DFT results

near-interfacial V_O in an amorphous Al2O3/In3GaZn2O8 bilayer, both layers amorphous, a-In3GaZn2O8 side of interface 1, d = 2.6 Å by TASK (remark: one site in one model; a metastable level in HSE06; the glass itself may hold the carrier; the defect moves or rebonds away from this site; a lower structure may be missing; the same calculation in HSE06 missed its lab check) => (+2/+1) charge transition level above the a-In3GaZn2O8 VBM 1.32 eV
near-interfacial V_O in an amorphous HfO2/In3GaZn2O8 bilayer, both layers amorphous, a-In3GaZn2O8 side of interface 2, d = 0.5 Å by hybrid DFT (HSE06) (remark: one site in one model; one charge is only metastable; the glass itself may hold the carrier; this method missed its lab check) => (+1/0) charge transition level above the a-In3GaZn2O8 VBM 2.34 eV